DFT (r2SCAN) run on calcium pyrotantalate(0 1 0) slab in C2/m, Ca termination above 2 O, from the bulk band edges finished: ionization potential = 6.24 eV
r²SCAN+rVV10 run on MgTe in F-43m, (210) surface, ending in half a plane of Mg over Te, from the bulk band edges finished: ionization potential = 6.36 eV
hybrid DFT (HSE06) run on rhombohedral LaGaO3 in R-3c, (11-20) surface, ending in 2 O over O, from the bulk band edges finished: ionization potential = 7.38 eV
r²SCAN+U run on B2CeClO4(0 1 0) slab in P-1, Cl termination above Ce, O and O, from the bulk band edges finished: ionization potential = 5.79 eV
r²SCAN+rVV10 run on barium gold scandium telluride BaAuScTe3 in P21/m, (1 0 0) facet, Au termination above Te, from the bulk band edges finished: ionization potential = 4.19 eV
hybrid DFT (HSE06) run on silver indium aluminum telluride AgInAl4Te8 in C2, (1 0 0) facet, Te (out of AlTe2) termination above AlTe (out of AlTe2) and Te, from the bulk band edges finished: ionization potential = 5.77 eV
r²SCAN+rVV10 run on zirconium tin fluoride ZrSnF6 in P2/c, (0 1 1) facet, F (out of ZrF) termination above F, F, Zr (out of ZrF) and SnF, from the bulk band edges finished: ionization potential = 7.93 eV
r²SCAN+U run on GeO4V(1 1 0) slab in I41md, 2 O termination above GeV, from the bulk band edges finished: ionization potential = 7.41 eV
DFT (r2SCAN) run on La2CuS4 in P21/c, (001) surface, ending in S over La, from the bulk band edges finished: ionization potential = 4.06 eV
r²SCAN+rVV10 run on Ba4OP2(1 0 1) slab in I4/mmm, BaO termination above Ba, from the bulk band edges finished: ionization potential = 2.25 eV
r²SCAN+rVV10 run on Cu3SeTaTe3(10-11) slab in R3m, a half layer of Cu termination above 2 Te, from the bulk band edges finished: ionization potential = 4.34 eV
hybrid DFT (HSE06) run on 9R-barium manganite(10-11) slab, a half layer of BaO termination above Ba, from the bulk band edges finished: ionization potential = 5.19 eV
DFT (r2SCAN) run on lanthanum nickel antimonide LaNiSb in F-43m, (1 1 1) facet, Sb termination above Ni, from the bulk band edges finished: ionization potential = 5.34 eV
r²SCAN+rVV10 run on Cd3Se2Te(1 0 0) slab in Fdd2, Cd termination above CdTeSe2, from the bulk band edges finished: ionization potential = 5.79 eV
DFT (r2SCAN) run on pyrochlore bismuth platinate(1 1 0) slab, 2 O termination above BiPt, from the bulk band edges finished: ionization potential = 5.22 eV
hybrid DFT (HSE06) run on barium tungsten sulfide BaWS4 in P21/c, (0 1 0) facet, S termination above S and S, from the bulk band edges finished: ionization potential = 6.79 eV